| compound | case | functional | remark | d33,f along the film normal [pm/V] |
|---|---|---|---|---|
| strontium-doped HfO2 in the polar Pca2_1 phase, Sr on 3.12% of cation sites with compensating V_O on 1.56% of O sites | (111) film, +1% biaxial strain, Hf31SrO63 SQS cell, single domain, axis 1 = long axis, axis 3 ∥ P (fluorite reference) | DFT (r2SCAN) | not checked against measurements | -2.17 |